We ran DFT (PBEsol) on Pt substituting for Ag in chalcopyrite AgAlS2 (I-42d) (1 in 8) and found that its net spin moment of the cell is 1 μB and its largest spin moment on one atom is 0.430 μB.